Calculated properties

Within HSE, a substitutional N impurity at the O site (N_{O}) in cubic yttrium(III) oxide (charge 0, spin 1/2, about C1 symmetry, nucleus: Y with 5 O at 2.26 to 2.32 Å and 1 N at 2.29 Å, 2.29 Å from the atom with the most spin) (remark: the isotropic part lacks core polarization) is found to have a ⁸⁹Y isotropic hyperfine coupling constant of 8.07 MHz and an axial component b of the ⁸⁹Y hyperfine tensor (where A∥ = a + 2b) of -0.21 MHz.